Calculated properties

crystal; space group; theory; θ_D from elastic constants [K]
ScZr2Mg; I-4m2; PBEsol; 332.9